DFT results

Q: What does r2SCAN give for trigonal BaCd2O3 (P-3m1)?
A: The mean atomic volume is 15 A^3/atom.